Simulation summary

[LAK] CuAu-ordered GaSb₀.₅As₀.₅ (remark: doubtful: it includes the strain energy of another functional's geometry): E_mix (ref. GaSb and GaAs, both F4̄3m) = 36.57 meV per atom